We ran r2SCAN-D4//ωB97X-D3(BJ) on gaseous HfF4(NHMe2) (name: (dimethylamine)tetrafluorohafnium) (remark: not checked against measurements; the ion is at best metastable) and found that its anion vertical detachment energy is 0.98 eV. We ran r2SCAN-D4//ωB97X-D3(BJ) on gaseous Mn(CO)4 (name: tetracarbonylmanganese) (remark: not checked against measurements; the double hybrid and the other functionals disagree) and found that its anion vertical detachment energy is 2.77 eV.